Computed values

According to r²SCAN+U+rVV10, MnCdKBr5 (space group C2/c) has an n-type DOS effective mass of 0.48 m_0, an electron effective density of states (Nc) at 300 K of 8.5e+18 per cm³, an energy distance to the next-lowest conduction band with the same spin orientation of 0.48 eV, a valence-band hole effective mass of 5.1 m_0, a hole DOS effective mass of 6.5 m_0 and an effective density of states in the valence band at 300 K of 4.1e+20 per cm³.

According to r2SCAN meta-GGA, AmNpRa2O6 (space group Fm-3m) has an n-type DOS effective mass of 6.9 m_0, an electron effective density of states (Nc) at 300 K of 4.6e+20 per cm³, an energy distance to the next-lowest conduction band with the same spin orientation of 0.08 eV, a valence-band hole effective mass of 3.0 m_0, a hole DOS effective mass of 4.1 m_0 and an effective density of states in the valence band at 300 K of 2.1e+20 per cm³.

At the r²SCAN+rVV10 level, RbSr3Br7 (space group C2/m) shows an n-type DOS effective mass of 0.37 m_0, an electron effective density of states (Nc) at 300 K of 5.6e+18 per cm³, a spacing of the two lowest CBs of 0.94 eV, a valence-band hole effective mass of 2.9 m_0, a hole DOS effective mass of 4.8 m_0 and an effective density of states in the valence band at 300 K of 2.6e+20 per cm³.

According to r²SCAN+U, CrMg30SrO32 (space group P4/mmm) has an n-type DOS effective mass of 0.26 m_0, an electron effective density of states (Nc) at 300 K of 3.3e+18 per cm³, an energy distance to the next-lowest conduction band with the same spin orientation of 0.67 eV, an energy offset to the CBM of the other spin channel of 0.12 eV, a valence-band hole effective mass of 43 m_0 and a hole DOS effective mass of 8.0 m_0.

According to r²SCAN+rVV10, CdKSbCl6 (space group P312) has an n-type DOS effective mass of 2.4 m_0, an electron effective density of states (Nc) at 300 K of 9.1e+19 per cm³, a spacing of the two lowest CBs of 0.23 eV, a valence-band hole effective mass of 6.1 m_0, a hole DOS effective mass of 10 m_0 and an effective density of states in the valence band at 300 K of 8.2e+20 per cm³.

At the r²SCAN+U level, CrMn2NaCl8 (space group P2/m) shows an n-type DOS effective mass of 1.4 m_0, an electron effective density of states (Nc) at 300 K of 4e+19 per cm³, an energy distance to the next-lowest conduction band with the same spin orientation of 0.53 eV, an energy offset to the CBM of the other spin channel of 1.65 eV, a valence-band hole effective mass of 2.5 m_0 and a hole DOS effective mass of 3.3 m_0.

At the r²SCAN+rVV10 level, C5H8O3 (space group C2/c) shows an n-type DOS effective mass of 3.9 m_0, an electron effective density of states (Nc) at 300 K of 1.9e+20 per cm³, a spacing of the two lowest CBs of 0.40 eV, a valence-band hole effective mass of 4.0 m_0, a hole DOS effective mass of 4.7 m_0 and an effective density of states in the valence band at 300 K of 2.6e+20 per cm³.

At the r2SCAN meta-GGA level, ReTlKF6 (space group P-31c) shows an n-type DOS effective mass of 1.5 m_0, an electron effective density of states (Nc) at 300 K of 4.5e+19 per cm³, an energy distance to the next-lowest conduction band with the same spin orientation of 0.17 eV, an energy offset to the CBM of the other spin channel of 0.45 eV, a valence-band hole effective mass of 5.6 m_0 and a hole DOS effective mass of 4.1 m_0.